Calculated properties

a ScCo₂(10-10) slab [P6₃/mmc] (8.2 Å film) was studied in r2SCAN, where its γ_surf equals 1.90 J m⁻².
a Nb₂CrRuN₂(110) slab [P4mm] (8.5 Å film) was studied in WC (remark: doubtful: it includes the strain energy of another functional's geometry), where its γ_surf equals 2.07 J m⁻².
Within PBEsol, the (100) surface of ScRhSi3 [Cmmm] (7.8 Å film) is found to have a γ_surf of 1.60 J m⁻².
Within r2SCAN, the (11-20) surface of ScInSe2 [R-3m] (3.9 Å film) is found to have a γ_surf of 0.38 J m⁻².
a Sr₂AsI(11-20) slab [R-3m] (13.7 Å film) was studied in PBEsol, where its γ_surf equals 0.66 J m⁻².
a Ta₅Nb₃(110) slab [P4/mmm] (7.0 Å film) was studied in HSE06 (remark: doubtful: it includes the strain energy of another functional's geometry), where its γ_surf equals 2.46 J m⁻².
an Ag₇Al₃(110) slab [Pmm2] (4.7 Å film) was studied in HSE06 (remark: doubtful: it includes the strain energy of another functional's geometry), where its γ_surf equals 0.71 J m⁻².
a WAu(110) slab [Pm-3m] (13.6 Å film) was studied in PBEsol, where its γ_surf equals 0.33 J m⁻².
Within PBEsol, a Zr₂VCo₃(10-10) slab [P6₃/mmc] (13.0 Å film) is found to have a γ_surf of 2.52 J m⁻².
Within optB86b-vdW, the (100) surface of AcHO2 [P21] (8.5 Å film) (remark: doubtful: it includes the strain energy of another functional's geometry) is found to have a γ_surf of 0.67 J m⁻².
Within r²SCAN+D3(BJ)-ATM, a Ca₂LaBiO₆(11-20) slab [R-3] (9.0 Å film) is found to have a γ_surf of 1.10 J m⁻².
Within LDA, the (100) surface of Sc4Bi2O [I4/mmm] (10.7 Å film) (remark: doubtful: it includes the strain energy of another functional's geometry) is found to have a γ_surf of 1.19 J m⁻².
a rhombohedral HoOF(0001) slab (6.3 Å film) was studied in PBEsol, where its γ_surf equals 1.13 J m⁻².
Within r2SCAN, the (010) surface of MnSbS2Cl [Pnma] (5.7 Å film) (remark: not the ground state) is found to have a γ_surf of 0.60 J m⁻².
a Ta₂Nb₅Co₆(10-11) slab [R-3m] (12.6 Å film) was studied in SG4 (remark: doubtful: it includes the strain energy of another functional's geometry), where its γ_surf equals 3.22 J m⁻².
Within HSE06, a Ta₂Se₃(010) slab [P2₁/m] (5.0 Å film) (remark: doubtful: it includes the strain energy of another functional's geometry) is found to have a γ_surf of 0.67 J m⁻².
The (0001) surface of Pt2AgTe3 [P-3m1] (5.2 Å film) was studied in MS-PBEl (remark: doubtful: it includes the strain energy of another functional's geometry), where its γ_surf equals 0.11 J m⁻².
Within HISS, a Sr₃MgIn(001) slab [Cmcm] (11.5 Å film) (remark: doubtful: it includes the strain energy of another functional's geometry) is found to have a γ_surf of 0.48 J m⁻².
Within LDA, a KScO₂(11-20) slab [P6₃/mmc] (8.0 Å film) (remark: doubtful: it includes the strain energy of another functional's geometry) is found to have a γ_surf of 1.24 J m⁻².
The (001) surface of NiGe4 [P4/nbm] (10.4 Å film) was studied in r2SCAN (remark: doubtful), where its γ_surf equals 0.57 J m⁻².
The (110) surface of SrCaGe [F-43m] (5.2 Å film) was studied in PBEsol, where its γ_surf equals 0.59 J m⁻².
Within r²SCAN+SOC, a Zr₂ZnIn(100) slab [I4/mmm] (8.7 Å film) (remark: doubtful: it includes the strain energy of another functional's geometry) is found to have a γ_surf of 1.51 J m⁻².
a Mg₂YAu₂(100) slab [I4/mmm] (6.1 Å film) was studied in PET-OMat-S (machine-learned potential), where its γ_surf equals 0.85 J m⁻².
Within PBEsol, the (010) surface of Sc2BiSbO8 [Cmmm] (10.4 Å film) is found to have a γ_surf of 0.68 J m⁻².